Computed values

r2SCAN meta-GGA gives Ba5Al6O14 (Cmc21) a density of 4.65 g cm⁻³, an energy relative to competing phases of 66 meV atom⁻¹ and a cohesive energy of 6.05 eV per atom.
r2SCAN meta-GGA gives Tb3ReB7 (Cmcm) a density of 9.30 g cm⁻³, an energy relative to competing phases of -25 meV atom⁻¹ and a density of states at the Fermi energy of 0.32 per eV per atom.
r2SCAN meta-GGA predicts that Zn4O3Se (I-42m) has a density of 5.77 g cm⁻³, an energy relative to competing phases of 112 meV atom⁻¹ and a cohesive energy of 3.42 eV per atom.
r2SCAN meta-GGA predicts that Ca3Mg4Sn4 (Immm) has a density of 3.95 g cm⁻³, an energy relative to competing phases of 14 meV atom⁻¹, a cohesive energy of 2.93 eV per atom and a density of states at the Fermi energy of 0.13 per eV per atom.